Calculated properties

According to mBJ, NaIn2I3 (#71) ((010) plane strained biaxially by -4.5%) has a theoretical Eg (direct) of 2.116 eV.
At the HSE06 level, ordered Mg0.75Zn0.25O (#6) shows a theoretical Eg (direct) of 4.339 eV.
At the LDA level, ZrTi2Pt3Si3 (P3m1) shows a theoretical Eg (direct) of 1.339 eV.
At the GGA-PBEsol level, Ag2HgSiS4 (#31) shows a theoretical Eg (direct) of 0.562 eV.